First-principles data

[rev-vdW-DF2] dmpd adsorbed on Ru(10-15), dmpd: 2,4-dimethylpentadienyl: nearest surface Ru distance from adsorbate C = 2.15 Å, longest C-C bond length in the adsorbate = 1.51 Å